Computed values

When HfTiGe2Si2 [C2] (-0.8% uniaxial strain along [001]) is calculated with r2SCAN, the volume is 15.8 Å³ per atom.